DFT results

Q: What does r2SCAN+rVV10 give for the reaction Ru(chd)(CO)3 → Ru(chd)(CO)2* + CO* (Ru(chd)(CO)3 = tricarbonyl(1,3-cyclohexadiene)ruthenium) at a full inhibitor layer of aniline (bound by aniline → C6H6N* + ½ H2; 1.9 per nm²), less one molecule per cell, on bare Ru(0001) (1.57 nm² cell)?
A: The shorter active Ru-C distance in the transition state is 1.91 Å and the TS Ru···C distance, longer reacting contact is 2.65 Å.

Q: What does ωB97M-V/SMD//B3LYP-D4 give for the aqueous reaction of HF with Si(NHSiH3)(NH2)2–NH2 (a molecular model of silicon nitride) to cleave the Si–N linkage (3 extra explicit H2O, [etchant] = 1 M, associative pathway) (remark: this method missed its lab check)?
A: The G_rel of the reactant complex (RC) at 25 °C, with the infinitely separated reactants set to zero is 1.6 kJ mol⁻¹, the G_rel of the 1st TS (forming Si–F bond, 25 °C, zero at separated reactants) is 7.4 kJ mol⁻¹, the ΔG(INT) vs. separated reactants (adduct, 25 °C) is -45.3 kJ mol⁻¹, the ΔG(isolated reactants → transition state 2) for cleavage of the Si–N bond at 25 °C is -31.1 kJ mol⁻¹ and the Gibbs energy ΔG of the post-reactive complex relative to the reactants at infinite separation (25 °C) is -96.3 kJ mol⁻¹.

Q: What does PBEsol give for Ir_6 cluster on 1L-MoTe2 (most favorable adsorption geometry found, cluster unreacted with the surface) (remark: the same calculation in r2SCAN+rVV10 missed its lab check; rests on an intact structure that is metastable against reacting with the surface)?
A: The average adatom–adatom binding energy per atom of the cluster, isolated-adatom reference (positive = attractive) is 1.39 eV, the E_detach (one atom to an isolated adatom) is 1.80 eV, the E_f/atom, referenced to the bulk metal is 2.73 eV, the per-atom atomisation energy of the adsorbed cluster into gas-phase atoms, leaving the clean slab is 5.65 eV, the binding energy relative to separate adsorbed clusters of 4 and 2 atoms (positive if bound) is 3.11 eV and the binding energy relative to separate adsorbed clusters of 3 and 3 atoms (positive if bound) is 3.46 eV.

Q: What does PBEsol (partly with r2SCAN force constants) + T-matrix and Boltzmann transport give for Li(C) in 4H-SiC (4H, C(k) site, q = +3, off-center Li (vacancy-interstitial-like), no phonon-carrier scattering, n_def = 1×10²⁰ cm⁻³, orientational average) (remark: the same calculation in r2SCAN missed its lab check on dopants that give free carriers; the defect's scattering is probably a little low; from a small supercell, whose images affect the defect strongly)?
A: The κL (300 K, defect IFC perturbation only) is 154 W/(m·K).

Task: estimate the transition-state theory on r2SCAN+rVV10 result for the reaction [C4H9S]* + Mo(C6H6)2 → [C4H9S]Mo(C6H6)* + C6H6 at a full inhibitor layer of butanethiol (bound by BuSH → C4H9S* + ½ H2; 5.9 per nm²), less one molecule per cell, on Mo(110) (clean surface) (1.54 nm² supercell, gas pressure 10 Pa) (remark: not checked against measurements; from a constrained structure, not a true saddle; its electronic state is in doubt; with estimated vibrations).
Answer: base-10 logarithm of the Arrhenius A factor for reaction from the adsorbed precursor state in s⁻¹ at 250 °C 11.8 and log10 of the forward rate constant from the adsorbed state (s⁻¹) at 250 °C -37.7

Task: estimate the PBE0-D3(BJ)//ωB97X-D3(BJ) result for the gas-phase dissociative ionization e⁻ + SiEt3 → SiEt2⁺ + C2H5 + 2 e⁻ (remark: not checked against measurements).
Answer: 0 K thermochemical limit for the reaction 9.92 eV

Q: What does transition-state theory on ωB97M(2)//PBE0-D3(BJ) give for the gas-phase reaction ZnMe(NHiPr) → ZnHMe + HN=CMe2 (remark: not checked against measurements)?
A: The log10[k∞(200 °C)/s⁻¹] is -5.6, the log10[k∞(300 °C)/s⁻¹] is -2.4 and the log10[k∞(400 °C)/s⁻¹] is -0.1.

Task: estimate the rev-vdW-DF2 result for the band of the torsion of OH bonded to Hf (mixed with the bend of OH bonded to Hf; the higher in wavenumber of 2 such; one mode per cell) at the reacting site after the step O-H* + HfI4 → O-HfI3* + HI on hydroxylated m-HfO2(-111) with 2.3 terminal and 2.3 bridging OH groups per nm² (computational cell 1.3 nm² in area) (remark: not checked against measurements; the product may have lower forms).
Answer: infrared intensity per cell for polarization perpendicular to the surface 22 km/mol

Task: estimate the harmonic transition-state theory on r2SCAN+rVV10//rev-vdW-DF2 result for the splitting of adsorbed cyclo[C(CH2CH3)(SiI)CHCHCHCH] into surface-bound ethylcyclopentadienyl and SiI on the nickel-terminated (100) face of δ-phase Ni2Si (lattice constants b < a < c) (remark: the same calculation in rev-vdW-DF2 missed its lab check on barriers; a bond is so stretched that an adsorbate may be little more than its pieces; only an estimate, as no saddle converged).
Answer: log10 of the reverse rate constant in s⁻¹ at 300 °C, per site at unit coverages 2.7

Task: estimate the HSE06 ΔSCF on r2SCAN+rVV10 geometries result for a surface C atom (bonded to 3 H and Si; level with the surface's top heavy atom; one of 4 alike) of CH3-functionalized α-cristobalite SiO2(101) with 4.9 Si–CH3 sites/nm² (remark: its lab check passed, but had no case like this).
Answer: carbon 1s ionisation energy referred to the vacuum level and calibrated against one measured line 289.31 eV

Q: What does LAK on r2SCAN geometries give for an O atom (bonded to 1 In, 1 Ga and 2 Zn; 3.09 Å from the defect) at an O vacancy (charge 0; the missing O was bonded to 1 Ga and 2 Zn; nearest metals Ga at 1.6 Å, Zn at 1.7 Å, Zn at 1.7 Å, Zn at 3.0 Å and Zn at 3.2 Å) in a-InGaZnO (In:Ga:Zn = 5:1:3) (remark: such values missed their lab check; a learned potential made the glass)?
A: The oxygen-17 quadrupolar coupling C_Q is 2.52 MHz.

Q: What does PBE0-D3(BJ)//ωB97X-D3(BJ) give for the gas-phase dissociative ionization e⁻ + 2-C4F6 → CF3CC⁺ (rearranged) + CF3 + 2 e⁻ (parent molecule: hexafluoro-2-butyne)?
A: The 0 K thermochemical limit for the reaction is 15.26 eV.